When ordered TaTe0.5S1.5 (#44) is calculated with r2SCAN+rVV10, the reflectivity for light of wavelength 450 nm is 29 %, the reflectivity for light of wavelength 550 nm is 28 %, the reflectivity for light of wavelength 633 nm is 22 % and the reflectivity for light of wavelength 650 nm is 21 %.
We ran DFT-r2SCAN on V2Ni5Ru (#55) and found that its reflectivity for light of wavelength 450 nm is 68 %, its reflectivity for light of wavelength 550 nm is 68 %, its reflectivity for light of wavelength 633 nm is 70 % and its reflectivity for light of wavelength 650 nm is 70 %.
When Ni2IrZnB (#123) is calculated with DFT-r2SCAN, the reflectivity for light of wavelength 450 nm is 48 %, the reflectivity for light of wavelength 550 nm is 56 %, the reflectivity for light of wavelength 633 nm is 59 % and the reflectivity for light of wavelength 650 nm is 60 %.
When CuPd5Te8 (#216) is calculated with r2SCAN+rVV10, the reflectivity for light of wavelength 450 nm is 61 %, the reflectivity for light of wavelength 550 nm is 63 %, the reflectivity for light of wavelength 633 nm is 55 % and the reflectivity for light of wavelength 650 nm is 56 %.
When ScCuIn (Pmma) is calculated with DFT-r2SCAN, the reflectivity for light of wavelength 450 nm is 49 %, the reflectivity for light of wavelength 550 nm is 54 %, the reflectivity for light of wavelength 633 nm is 57 % and the reflectivity for light of wavelength 650 nm is 59 %.
We ran DFT-r2SCAN on Mg6IrBi2 (#189) and found that its reflectivity for light of wavelength 450 nm is 47 %, its reflectivity for light of wavelength 550 nm is 51 %, its reflectivity for light of wavelength 633 nm is 49 % and its reflectivity for light of wavelength 650 nm is 49 %.
We ran DFT-r2SCAN on Y8BSe4S3 (R-3m) and found that its reflectivity for light of wavelength 450 nm is 16 %, its reflectivity for light of wavelength 550 nm is 31 %, its reflectivity for light of wavelength 633 nm is 46 % and its reflectivity for light of wavelength 650 nm is 47 %.
When Yb3Rh3Ga8 (Immm) is calculated with DFT-r2SCAN, the reflectivity for light of wavelength 450 nm is 48 %, the reflectivity for light of wavelength 550 nm is 50 %, the reflectivity for light of wavelength 633 nm is 55 % and the reflectivity for light of wavelength 650 nm is 55 %.
We ran DFT-r2SCAN on Sr3Pd4As4 (#47) and found that its reflectivity for light of wavelength 450 nm is 36 %, its reflectivity for light of wavelength 550 nm is 37 %, its reflectivity for light of wavelength 633 nm is 37 % and its reflectivity for light of wavelength 650 nm is 37 %.
We ran DFT-r2SCAN on Zr2IrAs (#11) and found that its reflectivity for light of wavelength 450 nm is 45 %, its reflectivity for light of wavelength 550 nm is 46 %, its reflectivity for light of wavelength 633 nm is 47 % and its reflectivity for light of wavelength 650 nm is 47 %.
We ran DFT-r2SCAN on Ti4Rh3Zn (#123) and found that its reflectivity for light of wavelength 450 nm is 48 %, its reflectivity for light of wavelength 550 nm is 50 %, its reflectivity for light of wavelength 633 nm is 50 % and its reflectivity for light of wavelength 650 nm is 51 %.
When Ni4IrPt5 (#123) is calculated with DFT-r2SCAN, the reflectivity for light of wavelength 450 nm is 66 %, the reflectivity for light of wavelength 550 nm is 70 %, the reflectivity for light of wavelength 633 nm is 73 % and the reflectivity for light of wavelength 650 nm is 74 %.
When TlSe-type In0.5Ga0.5Te (#140) is calculated with r2SCAN+rVV10, the reflectivity for light of wavelength 450 nm is 51 %, the reflectivity for light of wavelength 550 nm is 47 %, the reflectivity for light of wavelength 633 nm is 44 % and the reflectivity for light of wavelength 650 nm is 44 %.
When Cu2PdSn (#59) is calculated with DFT-r2SCAN, the reflectivity for light of wavelength 450 nm is 44 %, the reflectivity for light of wavelength 550 nm is 42 %, the reflectivity for light of wavelength 633 nm is 70 % and the reflectivity for light of wavelength 650 nm is 74 %.
When Ba2YHfO6 (#225) is calculated with DFT-r2SCAN, the reflectivity for light of wavelength 450 nm is 9 %, the reflectivity for light of wavelength 550 nm is 7 %, the reflectivity for light of wavelength 633 nm is 6 % and the reflectivity for light of wavelength 650 nm is 6 %.
We ran DFT-r2SCAN on Ca3Mg2Sn4 (#12) and found that its reflectivity for light of wavelength 450 nm is 54 %, its reflectivity for light of wavelength 550 nm is 53 %, its reflectivity for light of wavelength 633 nm is 51 % and its reflectivity for light of wavelength 650 nm is 50 %.
When FeNi3 (Cmmm) is calculated with DFT-r2SCAN, the reflectivity for light of wavelength 450 nm is 61 %, the reflectivity for light of wavelength 550 nm is 63 %, the reflectivity for light of wavelength 633 nm is 67 % and the reflectivity for light of wavelength 650 nm is 67 %.
When ordered Zr0.8Ti0.2N (#87) is calculated with DFT-r2SCAN, the reflectivity for light of wavelength 450 nm is 61 %, the reflectivity for light of wavelength 550 nm is 83 %, the reflectivity for light of wavelength 633 nm is 89 % and the reflectivity for light of wavelength 650 nm is 90 %.
We ran DFT-r2SCAN on La3CuAl3 (#12) and found that its reflectivity for light of wavelength 450 nm is 60 %, its reflectivity for light of wavelength 550 nm is 61 %, its reflectivity for light of wavelength 633 nm is 59 % and its reflectivity for light of wavelength 650 nm is 59 %.
We ran DFT-r2SCAN on YCoIn5 (#123) and found that its reflectivity for light of wavelength 450 nm is 62 %, its reflectivity for light of wavelength 550 nm is 66 %, its reflectivity for light of wavelength 633 nm is 61 % and its reflectivity for light of wavelength 650 nm is 59 %.
When Zr6AgC4 (#63) is calculated with DFT-r2SCAN, the reflectivity for light of wavelength 450 nm is 42 %, the reflectivity for light of wavelength 550 nm is 41 %, the reflectivity for light of wavelength 633 nm is 44 % and the reflectivity for light of wavelength 650 nm is 44 %.
When Sc3NiPd (P21/m) is calculated with DFT-r2SCAN, the reflectivity for light of wavelength 450 nm is 39 %, the reflectivity for light of wavelength 550 nm is 48 %, the reflectivity for light of wavelength 633 nm is 52 % and the reflectivity for light of wavelength 650 nm is 53 %.
We ran DFT-r2SCAN on ScZr2Au6 (C2/m) and found that its reflectivity for light of wavelength 450 nm is 47 %, its reflectivity for light of wavelength 550 nm is 51 %, its reflectivity for light of wavelength 633 nm is 51 % and its reflectivity for light of wavelength 650 nm is 51 %.
When Hf3RhIr2Al3 (#189) is calculated with DFT-r2SCAN, the reflectivity for light of wavelength 450 nm is 56 %, the reflectivity for light of wavelength 550 nm is 48 %, the reflectivity for light of wavelength 633 nm is 49 % and the reflectivity for light of wavelength 650 nm is 49 %.